First-principles data

crystal	symmetry	method	atomic volume [Å^3/atom]
ordered ZnGa1.25Al0.75O4	Pmma	DFT (r2SCAN)	10.0
Au3Si4P4H	P63mc	DFT (r2SCAN)	20.3
SrNi2Ge	P63/mmc	DFT (r2SCAN)	19.0
ordered Hg0.4Zn0.6Se	C2	r²SCAN+rVV10	24.8